r2SCAN gives a Zn atom (bonded to 3 O and 1 H; to 4 O without the defect; 1.67 Å from the defect) at an O vacancy holding one H (charge +1; as H on metal; the missing O was bonded to 2 Ga and 1 Zn; nearest metals Ga at 1.5 Å, Ga at 2.1 Å, Zn at 2.3 Å, Ga at 3.3 Å and Ga at 3.4 Å) in a-Ga-Zn-O (cation ratio Ga:Zn = 1:1) (remark: not checked against measurements; a learned potential made the glass; without the cell's charged background, about 0.2 eV higher per unit of positive charge; with the core hole its sign may differ) a Zn 1s binding energy shift without final-state effects, relative to the Zn average in the defect-free film of 0.68 eV and an initial-state ΔBE(Zn 1s) vs. the same atom without the defect of 0.65 eV.
TASK on r²SCAN geometries predicts that bulk BP (F-43m) in which C substitutes for 6.25% of the P (N_C = 2.7×10²¹ cm⁻³) (regularly spaced neutral dopants, constrained to the pristine r2SCAN cell, no SO coupling) (remark: the same calculation in HSE06 missed its lab check) has an optical effective mass of holes m*_opt of 0.404 m0 and a bare free-carrier plasmon energy of 3.02 eV.
HSE06 predicts that niobium replacing aluminum in rhombohedral LAO has an E_ZPL (hole capture, initial charge +1) of 3.94 eV, a dFC (hole capture, initial charge state +1) of 1.03 eV, a ⟨ħω⟩ (h⁺ capture, initial q = +1) of 85 meV, a lower bound on the Huang–Rhys factor S for hole capture in charge state +1 of 12.1, a classical activation energy for non-radiative capture of a hole by the defect with charge +1 of 2.05 eV and a peak photon energy emitted if hole capture by the +1 charge state is radiative of 2.91 eV.
r²SCAN+rVV10 on rescaled rev-vdW-DF2 geometries gives H absorbed interstitially below the stepped Ru(10-15) surface (H coverage 9.9 atoms/nm² (10 per cell), most weakly bound atom at its most stable subsurface site within 2.15 Å of the surface, the rest staying adsorbed) (remark: the same calculation in rev-vdW-DF2 missed its lab check on pure metals) a relative energy vs. surface H of 0.82 eV.
rev-vdW-DF2//r²SCAN+rVV10 predicts that the reaction C3H8(g) → CH(CH3)2* + H* (dissociative adsorption; CH(CH3)2 goes to the In adatom and H to the In rest atom) at an adatom and the nearest rest atom (bare In and bare In) on clean InN(0001)-2×2 with In adatoms (1.30 nm² cell) (remark: not checked against measurements; its electronic state is in doubt) has a reaction energy ΔE, separated reactants → product of 0.06 eV.
harmonic transition-state theory on rev-vdW-DF2 predicts that the dissociation of adsorbed AlI₃ into adsorbed AlI₂ and I on Al/Ni-terminated NiAl(110) with 7.5 preadsorbed Cl atoms per nm² (0.94 nm² surface supercell) (remark: this method missed its lab check on clean surfaces' barriers; it may split as it lands; the saddle has no imaginary mode on a rigid slab; may be too fast, as any rise to the separated fragments isn't counted) has a lg(k_fwd/s⁻¹) at 200 °C of 8.1, a lg(k_fwd/s⁻¹) at 300 °C of 8.8 and a lg(k_fwd/s⁻¹) at 400 °C of 9.4.
DD-RSH-CAM predicts that bismuth replacing zinc in cubic Zn₇MgSe₈ in No. 216 (ordered alloy, Wyckoff position 4b, coordinated by 4 Se at an average distance of 2.47 Å) has a closest bismuth–zinc distance, charge state -1 of 2.77 angstrom and a distance of the Bi atom from the lattice site, charge -1 of 0.78 angstrom.
r²SCAN ΔSCF on r²SCAN+rVV10 geometries gives a surface In atom (bonded to 5 O, and to O of the adsorbate; 1.4 Å below the adsorbate-free surface's top heavy atom; one of 2 alike) beside the adsorbed product of the step OH* + EtOH → OEt* + H2O on hydroxylated bixbyite In2O3(111), with 3.4 bridging OH per nm² (coverage 0.56 per nm²) (remark: its calibration, in a metal, may not carry over; the product may have lower forms) an EB(In 3d5/2) (adsorbate-free surface E_vac = 0, calibrated to one experimental line) of 448.43 eV.
rev-vdW-DF2 predicts that solid Ta2(OiPr)8(OMe)2 (molecular crystal, space group P-1, 1 formula unit per primitive cell) (remark: this method missed its lab check on differences between like compounds; melting and decomposition are ignored; this method overstates metal-organics' vapor pressures, on average over tenfold; a very soft mode may overstate the entropy and pressure; this functional's sublimation energies depend on the pseudopotentials) has a log10 of the vapor pressure in Pa at 100 °C of -0.2.
binary-encounter-Bethe (BEB) theory on G0W0 levels//ωB97X-D3(BJ) gives gaseous GaMe2(acac) (name: (acetylacetonato)dimethylgallium) (remark: not checked against measurements) a total electron ionization cross section at 70 eV of 25.0 Å², a total electron ionization cross section at 100 eV of 24.6 Å², a total electron ionization cross section at 200 eV of 20.1 Å², a total electron ionization cross section at 500 eV of 12.2 Å² and a total electron ionization cross section at 1000 eV of 7.54 Å².
r2SCAN predicts that vanadium solute at the Σ3[1-10](112) symmetrical tilt grain boundary in body-centered cubic molybdenum (0.73 nm² per solute atom) (remark: not checked against measurements) has a segregation energy to the free surface, referenced to a substitutional solute in bulk Mo, most favourable site on either fracture surface (negative favours segregation) of -0.06 eV.
r2SCAN predicts that oxygen replacing sulfur neighboring chlorine replacing sulfur in 2H-molybdenum disulphide (2H polytype, at the measured lattice, charge +1, C3v symmetry, local vibrational mode: the 3rd highest of 3, mostly of atoms other than the defect's O, in a phonon gap) (remark: its lab check passed, but had no case like this) has a harmonic vibrational wavenumber of 247 cm⁻¹.
HSE06 predicts that a gallium antisite on the antimony site in gallium antimonide (GaSb) (total spin moment of 1 μB in the -1 charge state and 0 μB in the -2 charge state) (remark: depends on the cell's size; such values missed their lab check) has an energy of the effective phonon mode at charge -1, 1D configuration coordinate for the -1/-2 transition of 11 meV, a ΔE_rel at q = -2, initial geometry q = -1 of 0.08 eV, a Huang–Rhys factor S for relaxation in charge state -2 from the geometry of charge state -1 of 5.2, an energy of the effective phonon mode at charge -2, 1D configuration coordinate for the -1/-2 transition of 15 meV and a photoluminescence linewidth at 0 K for recombination of a conduction-band electron with the defect in charge state -1 of 0.09 eV.
PBEsol on HSE06 geometries gives an O vacancy (charge +2; 0.3 Å into the amorphous Hf0.5Zr0.5O2 from the interface; nearest its centre are O at 1.5 Å, Zr at 2.0 Å and Si at 2.1 Å) in a stack of a-Hf₀.₅Zr₀.₅O₂/a-SiO₂ stack (remark: atoms' shifts narrowly missed their lab check; one small model of the interface; includes a wider rearrangement of the stack; atoms move off their sites) a defect-induced initial-state O 1s binding-energy shift for one atom 3.0 Å from the defect center (lower-valued of 2 site types at that distance) of 0.37 eV, an initial-state ΔBE(O 1s) due to the defect (single atom, higher ΔBE of 2 site types 3.0 Å from defect center) of 0.58 eV, a defect-induced initial-state O 1s binding-energy shift for one atom 3.2 Å from the defect center (lower-valued of 2 site types at that distance) of 0.38 eV, an initial-state ΔBE(O 1s) due to the defect (single atom, higher ΔBE of 2 site types 3.2 Å from defect center) of 0.48 eV, a defect-induced initial-state Si 2p core-level shift for one atom 3.2 Å from the defect center of 1.82 eV and a defect-induced initial-state Hf 4f core-level shift for one atom 3.4 Å from the defect center of 0.29 eV.
G0W0@ωB97X-D3(BJ)//ωB97X-D3(BJ) predicts that gaseous ZrCl3(Me-amd) (name: trichloro(N,N'-dimethylacetamidinato)zirconium) (remark: not checked against measurements) has a vertical ionization energy from occupied level 19 (counted from the HOMO, degenerate levels as one) of 23.8 eV, a vertical ionization energy from occupied level 20 (counted from the HOMO, degenerate levels as one) of 23.8 eV, a vertical ionization energy from occupied level 21 (counted from the HOMO, degenerate levels as one) of 24.0 eV, a vertical ionization energy from occupied level 22 (counted from the HOMO, degenerate levels as one) of 24.4 eV, a vertical ionization energy from occupied level 23 (counted from the HOMO, degenerate levels as one) of 27.4 eV and a vertical ionization energy from occupied level 24 (counted from the HOMO, degenerate levels as one) of 30.0 eV.
r²SCAN on r²SCAN+rVV10 geometries gives a Ta atom (in C12H29N3Ta; bonded to 3 N, and to 3 O of the surface) of the adsorbed product of the step O-H* + Ta(NtBu)(NEt2)3 → O-Ta(NtBu)(NEt2)2* + HNEt2 on hydroxylated α-Al₂O₃(0001) (15.3 bridging OH/nm²) (adsorbate coverage of 0.73 per nm²) (remark: the product may have lower forms) a Bader charge on Ta in the ground state of 2.57 e, a Bader charge of Ta with the core hole (hole charge included) of 2.36 e and a screening electrons gained by the adsorbate with the core hole (Bader count, which overstates charge transfer) of 0.30.